DFT results

HSE gives the (0 0 1) surface plane of ScIrGa2 (space group P2_1/m) (14.4 Å film) a calculated energy gap of 0.00 eV.

GGA-PBEsol predicts that RbICl (space group P-1) has a calculated energy gap of 1.93 eV.